## a W vacancy near the interface of amorphous HfO2 on monolayer WS2, 3.1 Å into the monolayer WS2 from interface 2, at a site bonded to 6 S
HSE06+D3(BJ) results
remark: one site in one model; the carrier is trapped on other atoms nearby; not converged with the cell's size; this method missed its lab check
ε_vert(+2 → +1) − E_VBM(monolayer WS2): 0.81 eV
E(q = +1, geometry of q = +2) − E(q = +1, relaxed geometry): 0.17 eV
ε_vert(+1 → +2) − E_VBM(monolayer WS2): 0.35 eV
E(q = +2, geometry of q = +1) − E(q = +2, relaxed geometry): 0.29 eV
configuration-coordinate difference ΔQ between the +2 and +1 charge states: 2.0 amu^½ Å